Simulation summary

Compound	Space group	System	Method	Remark	Result
Pt	Fm-3m	self-supporting film (orientation (111), thickness 0.23 nm), conduction along [1-21] at 300 K, thickness of 1 atomic plane	PBEsol + non-self-consistent spin-orbit coupling	not checked against measurements	ballistic conductance per width G/W at -0.2 eV relative to the Fermi level 6.22 G₀/nm; ballistic conductance per width G/W at -0.1 eV relative to the Fermi level 5.03 G₀/nm; ballistic conductance per width G/W at +0.1 eV relative to the Fermi level 6.11 G₀/nm; ballistic conductance per width G/W at +0.2 eV relative to the Fermi level 5.60 G₀/nm
RuAl	Pm-3m	self-supporting film (orientation (111), thickness 0.78 nm), thickness 9 atomic layers, two Al-terminated surfaces, T = 300 K, I ∥ [10-1]	PBEsol + non-self-consistent spin-orbit coupling on rescaled r2SCAN geometries	not checked against measurements	ballistic conductance per width G/W at -0.2 eV relative to the Fermi level 7.42 G₀/nm; ballistic conductance per width G/W at -0.1 eV relative to the Fermi level 6.33 G₀/nm; ballistic conductance per width G/W at +0.1 eV relative to the Fermi level 5.16 G₀/nm; ballistic conductance per width G/W at +0.2 eV relative to the Fermi level 5.80 G₀/nm
RhSi	P213	free-standing 1.08 nm thick (111) film, 16 atomic layers, unlike faces with the top one Rh-terminated and cut 0.81 Å above the next Si layer, 300 K, current along [1-21]	PBEsol + non-self-consistent spin-orbit coupling on rescaled r2SCAN geometries	not checked against measurements	ballistic conductance normalised to width 2.82 G₀/nm; Sharvin conductance per unit area 0.202 ×10¹⁵ S/m²; (G_bal/A)/(G_bal/A)_bulk 2.03; σ/σ_bulk (same constant τ) 0.956
Ag	Fm-3m	free-standing 3.08 nm thick (111) film, 13 atomic layers, 300 K, current along [10-1]	PBEsol + non-self-consistent spin-orbit coupling on rescaled r2SCAN geometries	not checked against measurements	ballistic conductance normalised to width 36.0 G₀/nm; Sharvin conductance per unit area 0.918 ×10¹⁵ S/m²; (G_bal/A)/(G_bal/A)_bulk 0.992; σ/σ_bulk (same constant τ) 0.939
Os	P63/mmc	free-standing 0.47 nm thick (10-10) film, 4 atomic layers, both faces Os-terminated and cut 0.79 Å above the next layer, 300 K, current along [0001]	r2SCAN	not checked against measurements	ballistic conductance normalised to width 10.0 G₀/nm; Sharvin conductance per unit area 1.64 ×10¹⁵ S/m²; (G_bal/A)/(G_bal/A)_bulk 1.14; σ/σ_bulk (same constant τ) 0.767
NiAl	Pm-3m	self-supporting film (orientation (100), thickness 1.86 nm), thickness 13 atomic layers, two Al-terminated surfaces, T = 300 K, I ∥ [011]	PBEsol on rescaled r2SCAN geometries	not checked against measurements	ballistic conductance normalised to width 24.4 G₀/nm; Sharvin conductance per unit area 1.02 ×10¹⁵ S/m²; (G_bal/A)/(G_bal/A)_bulk 0.985; σ/σ_bulk (same constant τ) 0.947
Ru	P63/mmc	self-supporting film (orientation (11-20), thickness 1.22 nm), 9 atomic layers thick, [0001] transport direction, T = 300 K	r2SCAN	not checked against measurements; magnetic here, unlike the bulk, perhaps spuriously; functionals differ widely on its moments	ballistic conductance per width G/W at -0.2 eV relative to the Fermi level 15.7 G₀/nm; ballistic conductance per width G/W at -0.1 eV relative to the Fermi level 16.3 G₀/nm; ballistic conductance per width G/W at +0.1 eV relative to the Fermi level 17.9 G₀/nm; ballistic conductance per width G/W at +0.2 eV relative to the Fermi level 17.7 G₀/nm
CoAl	Pm-3m	self-supporting film (orientation (110), thickness 0.8 nm), slab of 4 atomic layers, ordered O adlayer (8.9 atoms/nm²) on the top surface, 300 K, transport along [001]	r2SCAN on rescaled PBEsol geometries	not checked against measurements	ballistic conductance per width G/W at -0.2 eV relative to the Fermi level 7.99 G₀/nm; ballistic conductance per width G/W at -0.1 eV relative to the Fermi level 9.45 G₀/nm; ballistic conductance per width G/W at +0.1 eV relative to the Fermi level 9.24 G₀/nm; ballistic conductance per width G/W at +0.2 eV relative to the Fermi level 8.61 G₀/nm